Computed values

- amorphous InGaZnO4 of low density (4.75 g/cm³), O atom (bonded to 1 In and 2 Zn at 1.84 to 2.07 Å), defect-free, quenched sample 3: LAK on r2SCAN geometries (remark: such values missed their lab check; a learned potential made the glass) electric quadrupole coupling constant C_Q of the O-17 nucleus 4.34 MHz